DFT results

a CuInP2S6-type monolayer of CuBiP2S6 (polar-start relaxation, P pointing up) was studied in DFT-LDA (remark: the same calculation in r2SCAN+rVV10 missed its lab check; another form is lower than the polar one), where its out-of-plane displacement of the mobile cation from the layer midplane, positive upward equals 1.350 angstrom.